{"formula": "tetragonal SrCaTe4", "sg": "P4/nbm", "case": "uniaxially strained by +1.6% along [110]", "xc": "DFT-HSE06", "calculated E_g [eV]": 0.74}
{"formula": "hexagonal CaIn2As2", "sg": "P63/mmc", "xc": "optB88-vdW", "calculated E_g [eV]": 0.00}
{"formula": "rhombohedral HgIn4Sb4Se", "sg": "R3m", "case": "in the HgIn4Sb4S lattice", "xc": "DFT-HSE06", "calculated E_g [eV]": 0.24}
{"formula": "triclinic C9H7As3", "sg": "P-1", "case": "P = 4 GPa", "xc": "DFT (LDA)", "calculated E_g [eV]": 0.36}